GaInZnO$_4$ in R3m, rhombohedral, substitutional germanium on the indium site ($\mathrm{Ge_{In}}$), orientationally averaged, ordered configuration, 1×10²⁰ cm⁻³ defects in the +1 charge state, without scattering by free carriers by PBEsol (partly with r²SCAN force constants) + T-matrix and Boltzmann transport (remark: the same calculation in r2SCAN missed its lab check on dopants that give free carriers; the defect's scattering is probably a little low; the real, disordered material conducts heat much less well) => κ$_{lat}$ at 300 K with the defect modeled as a pure force-constant perturbation 22.0 W/mK
Cl-covered Si(001)-2×1, neutral Sb atom on Si's site, slab model with a 2.36 nm² lateral cell by HSE06-D3(BJ)//r²SCAN+rVV10 (remark: r2SCAN+rVV10 missed its lab check; its electronic state is in doubt) => segregation energy from the ninth to the top atomic layer, negative if favourable 0.35 eV, E$_{seg}$(9→2), negative = favourable -0.04 eV, E$_{seg}$, 9th → 3rd layer, between dimer rows (negative if favorable) -0.02 eV, energy of the atom in the third layer under a dimer row relative to the ninth layer 0.08 eV, E$_{seg}$, 9th → 4th layer, between dimer rows (negative if favorable) -0.07 eV, E(layer 4, under a dimer row) − E(layer 9) 0.11 eV
N dangling bond (backed by three Ga) with O in place of the N near the interface of Al2O3 on GaN(0001), interface 2 (Al$_2$O$_3$ on N-polar GaN(000-1)), 1.2 Å into the GaN by DFT-r2SCAN (remark: one site in one model; shallow levels aren't counted) => charge state stable throughout the band gap of GaN 0.00 e
an intermediate of the gas-phase reaction Al(CH3CH(CH3)O)(CH3)2 + cyclo[OSiH2OSiH2OSiH2OSiH2] → Al(OSiH2OSiH2OSiH2OSiH2OCH(CH3)2)(CH3)2, singlet, with both the old and the new bonds; second reactant: a molecular model of a siloxane ring of four Si; surface modeled: silica by ωB97M-V//ωB97X-D3(BJ) (remark: not checked against measurements) => ΔH(298 K) relative to separated reactants -98.0 kJ mol⁻¹